First-principles data

C on O's site next to Y on Al's site in alpha-Al2O3 [R-3c] (charge +3, spin 1/2, about C1 symmetry, nucleus: O with 1 C at 1.40 Å and 3 Al at 1.94 to 2.11 Å, 1.4 Å from the atom with the most spin) was studied in r2SCAN on HSE06 geometries (remark: in a test radical the isotropic part was over 25% off the all-electron value), where its ¹⁷O A_iso equals -19.5 MHz and its anisotropic part b of the ¹⁷O hyperfine interaction (A∥ = a_iso + 2b) equals -15.3 MHz.

Within r2SCAN on HSE06 geometries, F on O's site next to Y on Ti's site in anatase TiO2 [I41/amd] (charge +1, spin 1/2, about C2v symmetry, nucleus: O with 3 Ti at 1.92 to 1.99 Å, 2.69 Å from the atom with the most spin, mean of 4 alike) (remark: a lower, rearranged state exists; in a test radical the isotropic part was over 25% off the all-electron value) is found to have a ¹⁷O A_iso of -11.8 MHz and an anisotropic part b of the ¹⁷O hyperfine interaction (A∥ = a_iso + 2b) of -7.87 MHz.